Compound  Theory  Remark  Nearest-neighbor Ru distance at the lowest-energy site [angstrom]  Adatom height at the lowest-energy site, relative to the outermost atom of the clean surface [angstrom]  Bader partial charge at the energetically preferred site [e]  Absolute Hirshfeld spin moment of the adatom at its most stable site [μB]
isolated Cu adatom on Ru(0001) whose top layer contains Mo at a fraction of 1/4  r2SCAN+rVV10  the added element's arrangement is assumed  2.51  1.94  0.06  0.00